compound; space group; system; functional; remark; result
PdCu; Pmmn, #59; -; DFT (LDA); doubtful: the average over energy may be far from the value at the Fermi level itself, and can even change the other way; near-Fermi-level density of states (DOS, window half-width ≈ 0.2 eV) 0.634 states/eV per atom
Ni5Cu; P-6m2, #187; +1.5% isotropic strain within the (0001) plane; DFT-PBEsol; -; "near-Fermi-level density of states (DOS, window half-width ≈ 0.2 eV) 1.774 states/eV per atom; spin polarization near the Fermi level -78.84 %; largest local magnetic moment (spin contribution) 0.652 Bohr magnetons; E_MCA (positive: easy axis, negative: easy plane) 0.008 meV/atom; volumetric magnetocrystalline anisotropy K_mc (positive for easy axis, negative for easy plane) 0.116 MJ/m³; orbital magnetic moment of the most magnetic element 0.047 Bohr magnetons"
VRh; Cmmm, #65; uniaxial [010] strain of -0.75%; DFT-r2SCAN; -; "near-Fermi-level density of states (DOS, window half-width ≈ 0.2 eV) 0.613 states/eV per atom; mean carrier speed at the Fermi energy 3.064 10⁵ m/s; strain energy 0.678 meV/atom; uniaxial stress σ (positive in tension) -1.866 GPa"
CoGe2; I4/mmm, #139; -; DFT-r2SCAN; -; "near-Fermi-level density of states (DOS, window half-width ≈ 0.2 eV) 0.513 states/eV per atom; mean carrier speed at the Fermi energy 5.381 10⁵ m/s; arithmetic mean of the Voigt and Reuss shear moduli 36.06 GPa; VRH Young's modulus 99.16 GPa; energy relative to the I4/mcm phase 323.6 meV/atom; Voigt-Reuss-Hill Poisson ratio ν_VRH 0.375"